First-principles data

Formula & Space group & Case & Theory & Result & measured \\
\hline
intermetallic Y2PdCdSn4 & P4/mmm & - & DFT (PBEsol) & length of lattice vector a 4.556 Å; cell length c 8.646 Å; density 8.062 g/cc; avg. NN distance r$_{NN}$ 3.105 Å & - \\
WMo$_3$S$_6$Se$_2$ & P3m1, No. 156 & +1.5% isotropic strain within the (0001) plane & PBE+D3(BJ) & length of lattice vector a 3.227 Å; cell length c 24.37 Å; density 6.210 g/cc; avg. NN distance r$_{NN}$ 2.434 Å; d$_{min}$(S–first shell) 2.409 Å; longest S–X distance (X = first-shell neighbor) 2.424 Å & - \\
CdZnSSe & P3m1 & +1.2% biaxial strain in the (0001) plane & DFT (PBE) & length of lattice vector a 4.169 Å; cell length c 6.703 Å; density 4.753 g/cc; avg. NN distance r$_{NN}$ 2.452 Å; d$_{min}$(S–first shell) 2.357 Å; longest S–X distance (X = first-shell neighbor) 2.562 Å & - \\
NbTaCSi & R3m & at 2.5 GPa & DFT (r2SCAN) & length of lattice vector a 3.156 Å; cell length c 19.42 Å; density 9.339 g/cc; avg. NN distance r$_{NN}$ 2.311 Å; d$_{min}$(Nb–first shell) 2.183 Å; longest Nb–X distance (X = first-shell neighbor) 2.183 Å & - \\
tetragonal rutile vanadium(IV) oxide & - & -1% [001] uniaxial strain & DFT (PBEsol) & length of lattice vector a 4.567 Å; cell length c 2.788 Å; density 4.738 g/cc; avg. NN distance r$_{NN}$ 1.908 Å; d$_{min}$(O–first shell) 1.908 Å; longest O–X distance (X = first-shell neighbor) 1.926 Å & unstrained VO2 (rutile, P42/mnm): a = 4.54 Å (X-ray diffraction), density = 4.67 g/cm³ \\
Sn$_3$PtS$_6$Se$_2$ & Cm, No. 8 & external pressure of 1 GPa & r²SCAN+D3(BJ) & length of lattice vector a 23.59 Å; b 3.660 Å; cell length c 6.327 Å; density 5.677 g/cc; avg. NN distance r$_{NN}$ 2.512 Å; d$_{min}$(Sn–first shell) 2.545 Å & - \\
HfSnCl$_8$ & P2, No. 3 & - & PBE+D3(BJ) & length of lattice vector a 6.186 Å; b 7.342 Å; cell length c 6.321 Å; density 3.538 g/cc; avg. NN distance r$_{NN}$ 2.393 Å; β (conventional cell) 108.3 deg & - \\
cubic SrVO$_3$ & Pm$\bar{3}$m, No. 221 & - & DFT (PBEsol) & length of lattice vector a 3.815 Å; density 5.579 g/cc; avg. NN distance r$_{NN}$ 2.066 Å; d$_{min}$(O–first shell) 1.908 Å; longest O–X distance (X = first-shell neighbor) 1.908 Å & a = 3.842 Å (cubic perovskite, powder X-ray diffraction) \\
GaAl3O6 & R3 & - & DFT (PBE) & length of lattice vector a 4.871 Å; cell length c 13.24 Å; density 4.515 g/cc; avg. NN distance r$_{NN}$ 1.887 Å; d$_{min}$(Ga–first shell) 1.928 Å; longest Ga–X distance (X = first-shell neighbor) 2.116 Å & - \\
fluorite calcium difluoride & - & - & DFT (PBE) & length of lattice vector a 5.506 Å; density 3.107 g/cc; avg. NN distance r$_{NN}$ 2.384 Å & a = 5.45 Å, density = 3.18 g/cm³ (cubic, 293 K) \\
VNbSe$_4$ & P2$_1$/c, No. 14 & FM state & DFT (PBEsol) & length of lattice vector a 6.500 Å; b 6.372 Å; cell length c 6.500 Å; density 6.396 g/cc; avg. NN distance r$_{NN}$ 2.487 Å; β (conventional cell) 117.5 deg & - \\
MgZn3S4 & P3m1 & -3.6% uniaxial strain along [0001] & DFT (PBEsol) & length of lattice vector a 3.873 Å; cell length c 12.15 Å; density 3.670 g/cc; avg. NN distance r$_{NN}$ 2.316 Å; d$_{min}$(Mg–first shell) 2.375 Å; longest Mg–X distance (X = first-shell neighbor) 2.414 Å & - \\